Within rev-vdW-DF2, XeF$_{2}$ adsorbed on the clean Cu(100) surface (coverage 0.99 per nm², reacted: split into Xe (on Cu) and 2 × F (on Cu), 2 Xe-F bonds opened) is found to have a shortest bond from adsorbate F to surface Cu of 1.96 Å.